DFT results

DD-r²SCANH with spin-orbit coupling predicts that Tl2BrCl (R-3m) has a calculated band gap of 3.31 eV.